Formula; Space group; System; Theory; Remark; Result
triclinic Li2Ga2SeSTe2; P1; -; rev-vdW-DF2; -; reciprocal of the direction-averaged inverse hole effective mass 0.396 m₀
cubic Pd3Al; Pm-3m; in the Pd3In lattice; LDA; without LO-TO splitting; highest phonon wavenumber at q = 0 (without LO–TO splitting) 193 cm^-1